According to DFT-PBEsol, neutral As on the P site (As(P)) (next to 4 Al) in monoclinic Al₇As₆InP₂ [Pm, #6] (32-atom simulation cell) has a theoretical widest DOS gap near the Fermi level E_F of 1.295 eV and a theoretical energy gap between occupied and unoccupied states of 1.295 eV. According to hybrid DFT (HSE06), neutral Zn on the Be site (Zn(Be)) (site 3 of 5) in monoclinic Be₅S₈Te₂Zn₅ [Cm, #8] (40-atom simulation cell) has a theoretical widest DOS gap near the Fermi level E_F of 1.936 eV and a theoretical energy gap between occupied and unoccupied states of 1.936 eV. According to DD-r2SCANH, a neutral Si vacancy in Mg2SnSiN4 [P2221] (32-atom cell) has a theoretical widest DOS gap near the Fermi level E_F of 2.049 eV, a theoretical energy gap between occupied and unoccupied states of 2.049 eV, a total magnetic moment per cell of 4 μ_B and a largest local magnetic moment (spin contribution) of 0.748 μ_B. According to hybrid DFT (HSE06), P substituting for S (next to 1 Mg and 3 Zn) in MgZn2S3 [Pmn21] (1 in 12) has a theoretical widest DOS gap near the Fermi level E_F of 2.005 eV, a theoretical energy gap between occupied and unoccupied states of 0.709 eV, a total magnetic moment per cell of 1 μ_B and a largest local magnetic moment (spin contribution) of 0.403 μ_B.